Calculated properties

r2SCAN on HSE06 geometries gives Mg on Ti's site in rutile TiO2 (P42/mnm) (charge -1, spin 1/2, about Cs symmetry, nucleus: Ti with 6 O at 1.84 to 2.08 Å, 2.08 Å from the atom with the most spin) (remark: this charge is never the stable one) a CQ(⁴⁷Ti) of -20.2 MHz and a spin-up minus spin-down electron count in the atom's Voronoi cell of -0.021 electrons.